First-principles data

We ran DFT-LDA on NbCoMo₄ (space group Cmm2) (+2.4% biaxial strain in the (001) plane, other dimensions held) and found that its near-Fermi-level density of states (DOS, window half-width ≈ 0.2 eV) is 0.814 states/eV per atom.

We ran DFT-LDA on Ti₂Zr₄N₃ (space group Cm) and found that its near-Fermi-level density of states (DOS, window half-width ≈ 0.2 eV) is 0.675 states/eV per atom.

When Mg₂LiAg (space group Fm3̄m) (on the lattice of Mg2PtAg) is calculated with HSE06 hybrid DFT, the near-Fermi-level density of states (DOS, window half-width ≈ 0.2 eV) is 0.278 states/eV per atom and the average vF is 12.10 10⁵ m/s.

We ran LAK on AgNi3Al4 (space group Cmmm) and found that its near-Fermi-level density of states (DOS, window half-width ≈ 0.2 eV) is 0.316 states/eV per atom.

When ReB₃ (space group R3̄m) is calculated with r2SCAN meta-GGA, the near-Fermi-level density of states (DOS, window half-width ≈ 0.2 eV) is 0.317 states/eV per atom.

We ran HSE06 hybrid DFT on NbMoVCrC₂ (space group P4mm) and found that its near-Fermi-level density of states (DOS, window half-width ≈ 0.2 eV) is 0.427 states/eV per atom, its G_Hill is 179.3 GPa, its Hill Young's modulus EH is 445.7 GPa, its second-order elastic constant C11 is 518.4 GPa, its second-order elastic constant C12 is 225.3 GPa and its second-order elastic constant C13 is 147.1 GPa.

We ran r2SCAN meta-GGA on CaMgLaAg (space group P4mm) and found that its near-Fermi-level density of states (DOS, window half-width ≈ 0.2 eV) is 0.811 states/eV per atom, its isotropically averaged Drude plasma energy is 3.494 eV, its Drude ħω_p (ab-plane component) is 3.916 eV, its bare c-axis plasma frequency ωp,c is 2.442 eV, its directionally averaged resistivity–mean free path product is 17.60 10⁻¹⁶ Ω m² and its ρλ figure of merit for basal-plane transport is 13.85 10⁻¹⁶ Ω m².

We ran HISS+SOC on MgAg2Zn3 (space group P6/mmm) (on the lattice of MgPd2Zn3) and found that its near-Fermi-level density of states (DOS, window half-width ≈ 0.2 eV) is 0.216 states/eV per atom.

When PtAl3 (space group Cmcm) is calculated with r2SCAN meta-GGA, the near-Fermi-level density of states (DOS, window half-width ≈ 0.2 eV) is 0.256 states/eV per atom.

When Y₂PtPdP₂ (space group P6̄m2) is calculated with DFT (PBEsol), the near-Fermi-level density of states (DOS, window half-width ≈ 0.2 eV) is 0.392 states/eV per atom.

When CaCo₂SiSb (space group I4mm) (-2.4% biaxial strain in the (001) plane) is calculated with DFT (PBEsol), the near-Fermi-level density of states (DOS, window half-width ≈ 0.2 eV) is 0.483 states/eV per atom, the energy relative to the unstrained structure is 9.552 meV/atom and the direction-averaged in-plane stress σip (positive for tension) is -4.130 GPa.

When IrRh₂ (space group Immm) is calculated with LDA+SOC, the near-Fermi-level density of states (DOS, window half-width ≈ 0.2 eV) is 1.123 states/eV per atom.